Relaxed structures from a DFT study of Mn on Ga's site at the As core of the perfect 60° dislocation in GaAs (F-43m)

They can include metastable forms and reference structures, such as a clean host or a free molecule. Learned potentials proposed many of the starting structures, and made any amorphous part.

The defect in the dipole's cell (As288Ga287Mn, charge +2, net moment 4 μB), relaxed in r2SCAN:
576
Lattice="18.9511 -19.7375 -0.8986 22.6495 19.7375 0.508 0 0 16.0337" pbc="T T T"
As 24.817 -0.43 -0.222
As 16.029 -3.751 0.021
As 23.011 -3.703 0.008
Ga 18.285 -2.877 -0.044
Ga 25.319 -2.865 0.015
Ga 23.18 -6.166 0.138
As 20.648 -16.858 0.209
Ga 23.021 -16.02 0.21
As 23.188 -13.554 0.238
As 25.606 -10.267 0.236
Ga 20.927 -9.449 0.218
As 20.875 -6.988 0.154
As 27.959 -6.914 0.211
Ga 16.257 -6.195 0.198
As 30.339 -3.432 0.192
Ga 16.124 -16.048 0.265
As 16.281 -13.597 0.32
Ga 25.547 -12.755 0.265
Ga 18.578 -12.742 0.262
As 18.626 -10.285 0.259
Ga 27.951 -9.43 0.282
Ga 30.302 -5.986 0.277
Ga 11.635 -3.067 0.342
Ga 14.067 -9.501 0.367
As 14.011 -7.076 0.363
As 11.163 -0.688 0.399
As 11.781 -10.291 0.506
Ga 32.881 -2.738 0.496
Ga 9.464 -6.373 0.626
As 7.157 -7.054 0.727
As 40.445 -0.439 0.661
As 33.504 -0.318 0.737
Ga 35.913 0.442 0.692
As 9.459 -3.986 0.771
As 36.461 2.864 0.837
Ga 5.163 -2.85 0.892
Ga 1.218 0.442 1.043
Ga 32.138 3.966 1.008
Ga 34.442 7.038 0.958
As 5.735 -0.436 1.077
Ga 8.153 0.365 1.095
As 29.902 3.108 1.145
As 32.13 6.355 1.06
As 8.826 2.768 1.16
Ga 27.562 7.071 1.243
Ga 29.812 10.273 1.166
Ga 11.353 3.48 1.308
As 11.316 6.02 1.273
Ga 13.655 6.939 1.343
As 13.66 9.454 1.285
As 27.521 9.492 1.259
Ga 25.336 13.589 1.343
Ga 25.444 3.741 1.417
As 18.409 6.159 1.418
As 25.313 6.186 1.357
Ga 20.717 6.987 1.41
As 20.674 9.446 1.381
Ga 16.007 10.278 1.357
Ga 22.979 10.281 1.354
As 23.033 12.738 1.382
As 16.069 12.764 1.359
Ga 18.43 13.559 1.4
As 25.503 16.043 1.425
As 16.253 2.846 1.484
As 23.206 2.861 1.511
Ga 18.559 3.697 1.506
As 18.63 16.022 1.46
Ga 21.006 16.863 1.467
As 14.436 -0.524 1.595
As 21.338 -0.435 1.748
Ga 16.672 0.401 1.679
Ga 23.604 0.422 1.734
As 28.271 -0.357 1.778
As 19.487 -3.712 1.987
Ga 14.922 -2.928 2.041
Ga 21.772 -2.876 1.967
Ga 19.692 -6.167 2.142
As 26.604 -3.652 2.062
Ga 28.95 -2.768 2.123
Ga 30.269 0.902 2.069
Ga 19.532 -16.021 2.218
Ga 22.034 -12.727 2.238
As 22.093 -10.263 2.223
Ga 24.42 -9.443 2.225
As 17.414 -7.009 2.205
As 24.388 -6.97 2.158
Ga 26.716 -6.131 2.188
As 17.202 -16.891 2.255
As 19.709 -13.563 2.257
Ga 15.184 -12.75 2.333
As 15.206 -10.317 2.35
As 29.118 -10.312 2.305
Ga 17.481 -9.461 2.262
As 31.478 -6.883 2.313
As 12.753 -3.885 2.326
Ga 12.869 -6.299 2.384
Ga 10.636 -9.532 2.537
Ga 33.858 -6.12 2.458
As 34.019 -3.636 2.507
As 10.609 -7.13 2.598
Ga 36.456 -2.863 2.57
As 36.972 -0.433 2.684
Ga 39.353 0.415 2.669
Ga 6.071 -6.212 2.757
Ga 8.453 -3.084 2.821
Ga 32.573 0.728 2.784
As 6.158 -3.777 2.864
Ga 35.462 3.784 2.86
As 35.539 6.207 2.939
As 2.285 -0.413 3.049
As 33.172 3.083 2.98
As 9.07 -0.722 3.14
Ga 4.663 0.443 3.075
As 5.201 2.871 3.114
Ga 30.995 7.107 3.088
As 30.963 9.51 3.146
Ga 7.64 3.631 3.156
Ga 28.761 3.899 3.167
As 7.757 6.119 3.176
As 28.717 6.307 3.229
As 12.666 2.719 3.347
Ga 10.134 6.9 3.254
Ga 12.488 10.327 3.268
Ga 26.395 10.302 3.28
As 26.426 12.74 3.33
As 26.596 2.913 3.427
Ga 14.992 3.651 3.447
As 14.88 6.131 3.369
As 21.883 6.162 3.419
Ga 17.212 6.974 3.409
Ga 24.163 7.006 3.366
As 17.183 9.448 3.369
As 24.114 9.455 3.351
Ga 19.514 10.266 3.386
As 19.577 12.731 3.402
Ga 21.906 13.563 3.397
Ga 24.434 16.891 3.446
Ga 13.145 0.262 3.494
As 19.764 2.863 3.533
Ga 22.041 3.707 3.502
As 22.103 16.021 3.463
As 17.886 -0.441 3.726
Ga 20.152 0.418 3.723
Ga 27.038 0.497 3.727
As 24.814 -0.43 3.779
As 23.006 -3.703 4.001
Ga 18.337 -2.877 3.983
Ga 25.315 -2.866 4.015
Ga 23.177 -6.165 4.142
As 16.099 -3.75 4.058
As 20.639 -16.856 4.215
Ga 23.009 -16.009 4.211
As 23.183 -13.547 4.243
As 25.604 -10.263 4.241
Ga 20.925 -9.449 4.222
As 20.871 -6.987 4.155
As 27.958 -6.914 4.218
Ga 16.27 -6.198 4.212
As 30.337 -3.432 4.2
Ga 16.124 -16.047 4.272
As 16.279 -13.594 4.325
Ga 18.577 -12.743 4.267
Ga 25.543 -12.749 4.264
As 18.623 -10.285 4.261
Ga 27.951 -9.431 4.286
As 14.031 -7.108 4.349
Ga 30.301 -5.987 4.285
Ga 11.648 -3.064 4.348
Ga 14.079 -9.526 4.368
As 11.165 -0.692 4.444
As 11.785 -10.299 4.515
Ga 32.88 -2.738 4.505
Ga 9.471 -6.385 4.634
As 7.161 -7.059 4.733
As 40.42 -0.439 4.666
As 33.504 -0.318 4.746
Ga 35.917 0.443 4.702
As 9.475 -3.997 4.766
As 36.46 2.866 4.846
Ga 5.168 -2.859 4.893
Ga 1.179 0.448 5.041
Ga 32.138 3.963 5.016
Ga 34.443 7.031 4.967
As 5.713 -0.44 5.096
Ga 8.137 0.346 5.114
As 32.131 6.351 5.068
As 8.816 2.752 5.174
As 29.902 3.105 5.153
Ga 29.813 10.269 5.172
Ga 11.342 3.459 5.299
As 11.315 6.006 5.282
Ga 13.653 6.933 5.348
Ga 27.563 7.07 5.251
As 13.658 9.45 5.293
As 27.522 9.491 5.267
Ga 25.447 3.743 5.426
As 18.406 6.156 5.426
As 25.315 6.187 5.365
Ga 20.715 6.985 5.419
As 20.671 9.445 5.39
Ga 16.006 10.276 5.364
Ga 22.976 10.279 5.363
As 23.03 12.736 5.392
As 16.066 12.762 5.367
Ga 18.428 13.557 5.409
Ga 25.332 13.584 5.351
As 25.506 16.038 5.434
As 16.251 2.839 5.49
As 23.211 2.863 5.519
Ga 18.56 3.693 5.514
As 18.624 16.02 5.469
Ga 20.997 16.861 5.476
As 14.421 -0.535 5.633
Ga 16.672 0.392 5.691
Ga 23.622 0.426 5.744
As 21.364 -0.436 5.76
As 28.267 -0.358 5.785
As 19.534 -3.715 6.002
Ga 21.806 -2.876 5.981
As 26.598 -3.652 6.068
Ga 14.957 -2.934 6.056
Ga 28.946 -2.768 6.13
Ga 30.267 0.898 6.074
Ga 19.531 -16.02 6.228
Ga 22.032 -12.725 6.247
As 22.089 -10.261 6.231
Ga 24.418 -9.443 6.232
As 17.429 -7.019 6.212
As 24.385 -6.969 6.165
Ga 19.705 -6.171 6.153
Ga 26.713 -6.13 6.195
As 17.201 -16.888 6.265
As 19.707 -13.562 6.266
Ga 15.186 -12.754 6.344
As 29.117 -10.311 6.311
Ga 17.488 -9.468 6.271
As 31.477 -6.883 6.321
As 12.807 -3.958 6.269
As 15.211 -10.322 6.361
Ga 12.892 -6.363 6.368
Ga 10.638 -9.543 6.546
Ga 33.857 -6.12 6.467
As 34.017 -3.636 6.516
As 10.614 -7.143 6.606
Ga 36.455 -2.863 6.58
As 36.974 -0.433 6.696
Ga 39.355 0.417 6.686
Ga 6.074 -6.224 6.762
Ga 8.464 -3.129 6.822
Ga 32.571 0.727 6.795
As 6.161 -3.788 6.87
Ga 35.461 3.784 6.871
As 2.235 -0.41 7.042
Ga 4.581 0.462 7.044
As 33.171 3.083 6.99
As 35.539 6.207 6.952
As 5.184 2.878 7.112
Ga 7.623 3.651 7.148
Ga 30.996 7.102 7.096
As 8.993 -0.744 7.215
Ga 28.761 3.898 7.176
As 7.748 6.132 7.176
As 28.717 6.305 7.237
As 30.964 9.503 7.152
Ga 10.128 6.903 7.254
Ga 12.488 10.326 7.275
Ga 26.396 10.299 7.288
As 26.426 12.737 7.338
As 12.661 2.737 7.377
As 26.597 2.912 7.436
As 14.88 6.133 7.378
As 21.886 6.163 7.427
Ga 17.215 6.974 7.417
Ga 24.165 7.007 7.374
As 17.182 9.448 7.378
As 24.115 9.455 7.359
Ga 19.514 10.265 7.394
As 19.574 12.73 7.41
Ga 21.903 13.562 7.405
Ga 24.43 16.888 7.449
As 19.77 2.865 7.54
Ga 15.009 3.657 7.458
Ga 22.047 3.71 7.509
As 22.099 16.02 7.471
Ga 13.303 0.351 7.602
As 17.913 -0.44 7.726
Ga 20.174 0.422 7.726
Ga 27.041 0.497 7.739
As 24.819 -0.431 7.793
As 16.157 -3.763 8.041
As 23.013 -3.703 8.023
Ga 18.381 -2.873 7.987
Ga 25.321 -2.866 8.031
As 20.64 -16.854 8.227
Ga 23.01 -16.012 8.224
As 25.602 -10.262 8.249
Ga 20.926 -9.449 8.234
As 20.875 -6.988 8.169
As 27.956 -6.913 8.225
Ga 16.285 -6.212 8.219
Ga 23.181 -6.166 8.154
As 30.336 -3.432 8.208
As 11.273 -0.923 8.242
Ga 16.124 -16.046 8.283
As 16.279 -13.593 8.338
As 23.183 -13.548 8.253
Ga 18.578 -12.743 8.278
Ga 25.541 -12.748 8.274
As 18.625 -10.286 8.274
Ga 27.949 -9.429 8.293
Ga 30.3 -5.986 8.293
Ga 11.727 -3.328 8.324
Ga 14.085 -9.529 8.381
As 14.043 -7.111 8.362
As 11.787 -10.291 8.532
Ga 32.879 -2.737 8.513
Ga 9.472 -6.418 8.65
As 7.158 -7.073 8.74
As 40.43 -0.438 8.683
Ga 35.916 0.442 8.711
As 9.479 -4.029 8.781
As 33.505 -0.318 8.755
Ga 5.171 -2.863 8.894
As 36.462 2.865 8.854
As 5.608 -0.419 9.05
Ga 32.139 3.966 9.027
Ga 34.444 7.038 8.98
Ga 1.195 0.448 9.07
Ga 7.95 0.408 9.081
As 32.131 6.355 9.079
As 8.779 2.766 9.164
As 29.903 3.109 9.164
Ga 29.813 10.257 9.179
Ga 11.324 3.483 9.322
As 11.305 6.019 9.289
Ga 27.563 7.067 9.259
As 13.657 9.45 9.301
As 27.521 9.486 9.276
Ga 25.447 3.741 9.434
As 18.412 6.163 9.435
As 25.314 6.185 9.374
Ga 13.653 6.933 9.357
Ga 20.721 6.989 9.428
As 20.674 9.448 9.399
Ga 16.006 10.275 9.373
Ga 22.98 10.281 9.372
As 23.031 12.738 9.4
As 16.066 12.761 9.376
Ga 18.428 13.557 9.418
Ga 25.333 13.586 9.358
As 25.506 16.041 9.44
As 16.267 2.852 9.502
As 23.21 2.862 9.528
Ga 18.574 3.704 9.522
As 18.625 16.021 9.478
Ga 20.999 16.863 9.486
As 14.504 -0.515 9.656
Ga 16.742 0.416 9.695
As 21.36 -0.436 9.775
As 28.271 -0.356 9.796
Ga 23.62 0.424 9.756
As 19.523 -3.715 10.03
Ga 15.024 -2.95 10.015
Ga 21.8 -2.877 10.001
As 26.602 -3.652 10.081
Ga 28.949 -2.767 10.141
Ga 30.269 0.902 10.087
Ga 19.532 -16.019 10.241
As 22.091 -10.262 10.242
Ga 24.419 -9.444 10.243
As 17.428 -7.018 10.23
As 24.387 -6.969 10.176
Ga 19.705 -6.171 10.166
Ga 26.715 -6.13 10.205
As 17.202 -16.888 10.276
As 19.708 -13.562 10.277
Ga 22.033 -12.726 10.259
As 29.116 -10.305 10.32
Ga 17.487 -9.468 10.284
As 31.477 -6.881 10.329
As 12.897 -3.953 10.318
Ga 15.186 -12.75 10.357
As 15.21 -10.318 10.38
Ga 12.925 -6.36 10.397
Ga 33.857 -6.119 10.475
As 34.018 -3.636 10.525
Ga 10.643 -9.521 10.565
As 10.634 -7.112 10.631
Ga 36.455 -2.862 10.589
As 36.974 -0.433 10.705
Ga 39.355 0.417 10.697
Ga 6.067 -6.238 10.765
Ga 8.453 -3.115 10.824
As 11.153 -0.923 10.763
Ga 32.572 0.727 10.803
As 6.157 -3.808 10.874
Ga 35.463 3.783 10.879
As 33.172 3.082 10.999
As 35.541 6.205 10.96
As 8.791 -0.68 11.063
As 2.274 -0.41 11.07
Ga 4.642 0.458 11.105
As 5.192 2.881 11.129
Ga 30.999 7.113 11.108
Ga 7.624 3.653 11.164
Ga 28.762 3.905 11.186
As 7.75 6.134 11.189
As 28.721 6.313 11.247
As 30.971 9.518 11.164
Ga 10.126 6.912 11.268
Ga 12.488 10.329 11.284
Ga 26.395 10.296 11.297
As 26.421 12.732 11.346
As 12.651 2.781 11.391
As 26.598 2.916 11.445
As 14.881 6.138 11.386
As 21.885 6.162 11.437
Ga 17.217 6.976 11.426
Ga 24.165 7.005 11.383
As 17.183 9.449 11.387
As 24.114 9.453 11.369
Ga 19.515 10.267 11.403
As 19.576 12.731 11.419
Ga 21.906 13.564 11.414
Ga 13.181 0.377 11.509
Ga 15.017 3.662 11.471
Ga 22.046 3.708 11.519
As 22.103 16.022 11.479
Ga 24.434 16.892 11.46
As 19.77 2.864 11.551
As 17.903 -0.442 11.748
Ga 20.168 0.42 11.744
Ga 27.042 0.5 11.748
As 24.82 -0.429 11.804
As 23.013 -3.704 12.036
Ga 18.349 -2.879 12.016
Ga 25.321 -2.865 12.042
As 16.109 -3.756 12.08
As 20.643 -16.855 12.237
Ga 23.014 -16.012 12.24
Ga 20.928 -9.45 12.245
As 20.875 -6.989 12.181
As 27.958 -6.912 12.235
Ga 16.278 -6.206 12.234
Ga 23.182 -6.167 12.165
As 30.338 -3.431 12.217
Mn 11.691 -2.981 12.203
Ga 16.124 -16.045 12.293
As 16.28 -13.593 12.349
As 23.185 -13.549 12.264
Ga 18.579 -12.743 12.289
Ga 25.543 -12.749 12.288
As 18.626 -10.286 12.286
As 25.604 -10.263 12.26
Ga 27.95 -9.428 12.305
Ga 30.301 -5.985 12.302
Ga 14.082 -9.521 12.403
As 14.036 -7.102 12.404
As 11.789 -10.298 12.538
Ga 32.881 -2.737 12.522
As 7.197 -7.009 12.749
Ga 9.511 -6.287 12.657
As 40.434 -0.438 12.691
Ga 35.917 0.442 12.721
As 33.506 -0.318 12.764
As 9.529 -3.859 12.851
Ga 5.184 -2.853 12.899
As 36.462 2.865 12.864
Ga 32.138 3.964 13.034
Ga 34.445 7.032 12.985
As 5.77 -0.429 13.083
Ga 1.2 0.446 13.079
As 32.132 6.353 13.087
Ga 8.194 0.415 13.166
As 8.829 2.806 13.181
As 29.902 3.108 13.171
Ga 29.838 10.304 13.19
As 11.314 6.042 13.301
Ga 27.573 7.087 13.268
As 13.661 9.458 13.31
As 27.542 9.514 13.284
Ga 11.354 3.518 13.366
Ga 25.451 3.75 13.443
As 18.406 6.153 13.444
As 25.323 6.197 13.383
Ga 13.661 6.944 13.371
Ga 20.715 6.983 13.436
As 20.673 9.445 13.407
Ga 16.009 10.28 13.382
Ga 22.978 10.281 13.38
As 23.033 12.739 13.408
As 16.068 12.765 13.384
Ga 18.43 13.559 13.426
Ga 25.337 13.59 13.367
As 25.515 16.047 13.443
As 16.247 2.841 13.512
As 23.214 2.867 13.538
Ga 18.561 3.689 13.531
As 18.628 16.022 13.486
Ga 21.002 16.863 13.494
As 14.345 -0.535 13.584
Ga 16.625 0.39 13.668
As 21.361 -0.434 13.784
As 28.269 -0.356 13.805
Ga 23.621 0.428 13.766
As 19.516 -3.714 14.041
Ga 14.833 -2.963 14.004
Ga 21.795 -2.875 14.009
As 26.602 -3.652 14.09
Ga 28.949 -2.768 14.15
Ga 30.268 0.901 14.095
Ga 19.534 -16.021 14.249
As 17.425 -7.014 14.241
As 24.388 -6.971 14.186
Ga 19.702 -6.171 14.176
Ga 26.716 -6.131 14.215
As 17.204 -16.89 14.283
As 19.71 -13.563 14.286
Ga 22.035 -12.728 14.269
As 22.093 -10.263 14.252
As 29.118 -10.303 14.331
Ga 17.486 -9.464 14.294
Ga 24.421 -9.445 14.254
As 31.479 -6.88 14.338
As 12.624 -3.908 14.284
Ga 15.185 -12.749 14.367
As 15.209 -10.316 14.394
Ga 12.863 -6.316 14.406
Ga 33.859 -6.118 14.484
As 34.02 -3.636 14.533
Ga 10.63 -9.534 14.557
As 10.6 -7.13 14.624
Ga 36.458 -2.862 14.597
As 36.977 -0.433 14.713
Ga 39.359 0.416 14.704
Ga 6.077 -6.211 14.78
Ga 32.571 0.728 14.81
As 6.138 -3.776 14.891
Ga 8.418 -3.065 14.88
Ga 35.462 3.783 14.887
As 33.172 3.082 15.007
As 35.54 6.206 14.968
As 9.074 -0.715 15.142
As 2.301 -0.412 15.065
Ga 4.683 0.442 15.095
As 5.207 2.874 15.135
Ga 30.994 7.107 15.113
Ga 7.64 3.649 15.19
Ga 28.76 3.901 15.193
As 7.756 6.132 15.2
As 30.96 9.511 15.172
As 28.717 6.309 15.255
Ga 10.132 6.915 15.286
Ga 12.49 10.33 15.294
Ga 26.398 10.304 15.304
As 12.669 2.732 15.384
As 14.883 6.137 15.397
As 21.884 6.16 15.444
Ga 17.214 6.976 15.435
Ga 24.164 7.007 15.39
As 17.184 9.45 15.395
As 24.117 9.456 15.375
Ga 19.515 10.268 15.411
As 19.578 12.732 15.427
As 26.43 12.742 15.353
Ga 21.907 13.565 15.422
Ga 13.148 0.274 15.529
As 26.596 2.914 15.453
Ga 14.996 3.658 15.478
Ga 22.04 3.704 15.526
As 22.108 16.023 15.485
Ga 24.442 16.893 15.465
As 19.761 2.86 15.559
As 17.851 -0.44 15.729
Ga 20.13 0.412 15.733
Ga 27.04 0.499 15.757
